amorphous oxide with a metal composition of In:Ga:Zn = 3:1:2, In atom (bonded to 6 O; 3.88 Å from the defect) at an O vacancy (charge +2; the missing O was bonded to 2 In, 1 Ga and 1 Zn; nearest metals In at 2.1 Å, In at 2.3 Å, Ga at 2.4 Å, Zn at 2.9 Å and Ga at 3.3 Å) / r²SCAN (remark: such values missed their lab check, which had only other elements; a learned potential made the glass; includes a lasting rearrangement of the glass) / quadrupole coupling C_Q of ¹¹⁵In 225 MHz / field-gradient asymmetry η 0.47
amorphous oxide with a metal composition of In:Ga:Zn = 10:1:1, In atom (bonded to 6 O at 2.03 to 2.64 Å), quenched, defect-free, sample ID 3 / HSE06 on r2SCAN geometries (remark: such values missed their lab check, which had only other elements; a learned potential made the glass) / quadrupole coupling C_Q of ¹¹⁵In -288 MHz
In-Ga-O in the amorphous phase (In:Ga at. ratio 1:1), In atom (bonded to 5 O; 2.69 Å from the defect) at interstitial H (charge -1; as a hydroxyl; nearest metals Ga at 2.4 Å, Ga at 2.5 Å, In at 2.7 Å, In at 2.7 Å and Ga at 2.7 Å) / r²SCAN (remark: such values missed their lab check, which had only other elements; a learned potential made the glass; metals trap two of the electrons, and in HSE06 such forms are almost never as stable as charge +1; includes a lasting rearrangement of the glass) / quadrupole coupling C_Q of ¹¹⁵In 247 MHz / field-gradient asymmetry η 0.40
amorphous InGaZnO4 (cooled at 3 K/ps), In atom (bonded to 6 O; 2.65 Å from the defect) at interstitial H (charge -1; as a hydroxyl; nearest metals In at 2.5 Å, In at 2.5 Å, In at 2.7 Å, Zn at 2.8 Å and Zn at 2.8 Å) / HSE06 on r2SCAN geometries (remark: such values missed their lab check, which had only other elements; a learned potential made the glass; it may ionize in a larger cell; metals trap two of the electrons, and in HSE06 such forms are almost never as stable as charge +1; includes a lasting rearrangement of the glass; the sign means little, as η is near 1) / quadrupole coupling C_Q of ¹¹⁵In 103 MHz